* monoclinic Ho₂K₃O₆Y (C2/m): r2SCAN electron effective mass along a direction 2° from the reciprocal axis c* 0.67 mₑ, effective electron mass m*_e (⊥ to that direction) 0.68 mₑ
* orthorhombic Ca₂Nb₂O₇ (calcium pyroniobate) (Cmc2₁): r2SCAN electron effective mass along a 0.73 mₑ, effective electron mass in the c direction 4.5 mₑ, effective electron mass in the b direction 15 mₑ
* monoclinic AuKNaP (P2₁/m): r2SCAN+rVV10 effective electron mass in the b direction 0.088 mₑ, electron effective mass along a direction 2° from [001] 0.56 mₑ, electron effective mass at 2° from the normal to the bc plane 0.75 mₑ
* orthorhombic AlAs₂Rb₃ (Ibam): r2SCAN+rVV10 electron effective mass along a 0.16 mₑ, effective electron mass in the b direction 0.21 mₑ, effective electron mass in the c direction 0.22 mₑ
* monoclinic AuS₃SnTl (P2₁/m): r2SCAN+rVV10 effective electron mass in the b direction 0.34 mₑ, effective electron mass in the c direction 0.62 mₑ, electron effective mass perpendicular to the bc plane 2.3 mₑ
* orthorhombic AgO₄PdPt (Imma): r2SCAN effective electron mass in the c direction 0.72 mₑ, electron effective mass along a 0.76 mₑ, effective electron mass in the b direction 1.2 mₑ
* orthorhombic Cs₅F₂O₄Ta (Amm2): r2SCAN+rVV10 effective electron mass in the b direction 0.50 mₑ, effective electron mass in the c direction 0.58 mₑ, electron effective mass along a 0.60 mₑ
* KN2SO2F5 (P21/m): r2SCAN+rVV10 m_e* at 2° from a 2.6 mₑ, effective electron mass in the b direction 3.9 mₑ, electron effective mass along a direction 2° from the reciprocal axis c* 12 mₑ